DFT results

TaNbAsP (space group Imm2) was studied in DFT (PBEsol), where its formation energy from the elements equals -0.87 eV per atom.
Al substituting for Ge (site 1 of 3) in Ge3Sn3N8 (space group Pm) (1 in 6) was studied in DFT (PBEsol), where its lattice constant a equals 8.427 angstrom, its length of lattice vector b equals 3.250 angstrom, its c lattice constant equals 8.463 angstrom, its average bond length at the dopant site (4 nearest neighbors) equals 1.880 angstrom and its relative change in volume per atom equals 0.744 %.
Within DFT (PBEsol), the (001) surface of Li (space group Fm-3m) (15.1 Å film) is found to have a DOS within ~0.2 eV of EF of 0.515 states/eV per atom.
NbVO₄ (space group I4₁md) was studied in DFT (PBEsol), where its DOS within ~0.4 eV of EF equals 0.408 states/eV per atom, its near-EF spin polarization equals 75.48 % and its largest on-site spin moment equals 1.285 μB.
Within revPBE, neutral Va_{Mn} in rutile-type MnF₂ (24-atom supercell) (remark: doubtful: the moment doesn't fit the electron count, so bands are partly filled on this k-mesh) is found to have a net magnetic moment of the simulation cell (spin only) of 3.905 μB and a largest on-site spin moment of 4.430 μB.
Within WC, a (10-10)-oriented surface of hcp Al (4.9 Å thick film) is found to have a workfunction of 4.19 eV. Experiment gives Al (Fm-3m) a work function of 4.1 eV (typical value).
AlTaO₄ (space group P2/c) was studied in DFT (PBE), where its lattice constant a equals 4.562 angstrom, its length of lattice vector b equals 5.516 angstrom, its c lattice constant equals 4.930 angstrom, its D_calc equals 7.280 g/cm^3, its average nearest-neighbor distance equals 1.917 angstrom and its β (conventional cell) equals 91.16 °. In experiments on AlTaO4 (alumotantite, Pbcn), the density is 7.47 g/cm³.
ZrPtSe₄ (space group P2/m) was studied in DFT-LDA (remark: doubtful: it includes the strain energy of another functional's geometry), where its formation energy from the elements equals -0.78 eV per atom.